Calculated properties

1. Zr₃TiN₄ in R3̄m, F at an interstitial site (Fᵢ): PBEsol binding energy of one added F atom -0.42 eV, volume that one added F atom takes up 10.9 Å³, change of the cell's net moment with one F atom added 0.00 μB
2. Ti₈CN₇ in Fm3̄m, non-spin-polarized: r2SCAN volume 9.6 Å³ per atom
3. Cd3In2Se6 in R3: r2SCAN bulk modulus 32 GPa
4. CsHg(NO₃)Br₂ in P6₃/mmc: r2SCAN+rVV10 (remark: or more) hole mass in the heaviest direction 50 mₑ
5. La3TiO in Pm-3m, (211) surface: r2SCAN+rVV10 surface energy 1.15 J/m²
6. BiS₂ in C2/m, Ge replacing S (GeS): r2SCAN+rVV10, against HSE06's band edges defect's donor level, below the conduction-band bottom 0.75 eV, defect's acceptor level, above the valence-band top 1.08 eV, defect's deepest level, from the nearer band edge 0.84 eV
7. In₃AlO₆ in R3̄: r2SCAN electronic permittivity by r2SCAN 3.99
8. Ca₁₂Bi₇Ge₁₂SbO₄₈ in R3̄: r2SCAN, without spin-orbit coupling, over all directions mean electron mass 1.29 electron masses